First-principles data

r²SCAN+rVV10 gives TiMn2Se6 (C2/m) a C44 of 27.9 GPa, a C55 of 26.7 GPa, a C66 of 20.6 GPa, a C15 of 10.2 GPa, a C25 of 3.5 GPa and a C35 of 21.3 GPa.
r²SCAN+U gives MnZnAc2O6 (C2/m) a total magnetic moment per atom of 0.00 μB/atom.
r2SCAN gives Pd6MnAs (P4/mmm) a L* of 83, a color coordinate a* of -2, a color parameter b* of 0.00 and a chroma C* of 2.
r2SCAN predicts that Y3Ru2Sn3 (C2/m) has a (ρλ)_max (worst transport axis) of 27.4 ×10⁻¹⁶ Ω m².
r2SCAN predicts that BaBe2P2O8 (P-3m1) has an average volume of barium atoms by Bader partitioning of 24.6 Å³, an average volume of beryllium atoms by Bader partitioning of 1.3 Å³, an average volume of phosphorus atoms by Bader partitioning of 2.7 Å³ and an average volume of oxygen atoms by Bader partitioning of 15.6 Å³.
r²SCAN+rVV10 predicts that Al5Sb3Po3 (Pmm2) has a CBM effective mass of 0.19 m_e.
r²SCAN+rVV10 gives Cs2PbNp3S8 (R3m) a formation enthalpy of -1.55 eV/atom.
r2SCAN gives ZnNi2ScY (Imm2) a L* of 77, a color coordinate a* of -2, a color parameter b* of 1 and a chroma C* of 2.
r2SCAN gives Pd3NiTiHf2As4 (Pm) a (ρλ)_max (worst transport axis) of 456 ×10⁻¹⁶ Ω m².
r2SCAN predicts that Pd2Mg3Ba (Cmcm) has a mean atoms-in-molecules (AIM) charge on Ba of 1.07 e, a mean atoms-in-molecules (AIM) charge on Mg of 1.24 e and a mean atoms-in-molecules (AIM) charge on Pd of -2.39 e.
r2SCAN gives TcBe22 (Fd-3m) a reflectance (λ = 450 nm) of 49 %, a reflectance (λ = 550 nm) of 57 %, a reflectance (λ = 633 nm) of 53 % and a reflectance (λ = 650 nm) of 55 %.
r2SCAN gives NiPdPtSn (P4/nmm) a width of the energy range where the principal components of Re ε differ in sign of 0.00 eV and an average imaginary part of the interband relative permittivity (800–2500 nm) of 33.
r2SCAN gives Y3TiO5(OH)3 (P21/m) a CBM effective mass of 5.90 m_e.
r2SCAN gives RuPdCa2O6 (C2/m) a V/N of 11.6 Å³/atom.
r2SCAN gives AuYSrS3 (P2_1/m) a closest Au–S contact distance of 2.52 Å, a closest Y–S contact distance of 2.73 Å and a closest Sr–S contact distance of 3.01 Å.
r²SCAN shifted to the HSE06 gap predicts that AgScSe2 (P-3m1) has a calculated absorption edge offset above E_g of 0.68 eV, a direct absorption onset at α = 10 μm⁻¹ of 2.32 eV, an α_direct at λ = 589 nm of 0.00 per μm and a photovoltaic efficiency limit of a 0.5 μm film from direct optical transitions of 11.6 %.